| Compound | System | Method | Remark | Lower estimate of log10 of the relative uptake rate, Cu(111) vs. TiO2, at T = 150 °C | Lower estimate of log10 of the relative uptake rate, Cu(111) vs. TiO2, at T = 250 °C | Lower estimate of log10 of the relative uptake rate, Cu(111) vs. TiO2, at T = 350 °C | Upper bound on log10 of the uptake-rate ratio, Cu(111) to TiO2, at 150 °C | Upper bound on log10 of the uptake-rate ratio, Cu(111) to TiO2, at 250 °C | Upper bound on log10 of the uptake-rate ratio, Cu(111) to TiO2, at 350 °C |
|---|---|---|---|---|---|---|---|---|---|
| pristine Cu(111) compared to a-TiO2 with a surface OH density of 4.1 per nm² | initial uptake of methoxo(methyl)bis(methylcyclopentadienyl)hafnium with no inhibitor, gas-phase precursor at a pressure of 10 Pa | transition-state theory on rev-vdW-DF2//r2SCAN+rVV10 (no better than guessing on published processes) | this method missed its lab check on sticking probabilities; first steps on ideal surfaces, not a film's selectivity; one patch of a glass that a learned potential made; the limits are for a further step that takes 1 s or no time; this approach missed its lab check on selectivity; uptake on Cu(111) may be too high | -11.7 | -10.8 | -9.6 | -3.4 | -4.1 | -4.0 |